[r²SCAN+rVV10] amorphous InGaZnO4, reaction In-O + HCl → In-Cl + H-O of one molecule with one In-O bond, at one 2.2 Å bond picked as typical, with the attacked In bonded to 5 O, and the leaving O to 2 Zn and 2 In at angles of 103°, 104° and 105° to the bond, in the product (remark: a learned potential made the glass; other bonds change too; the molecule falls apart with no barrier): Bader effective charge of the In being attacked = 1.89 e, Bader charge q(O) of the leaving atom = -1.26 e, atoms-in-molecules (AIM) net charge of the molecule's chlorine = -0.66 e, Bader effective charge of the H atom that undergoes transfer = 0.61 e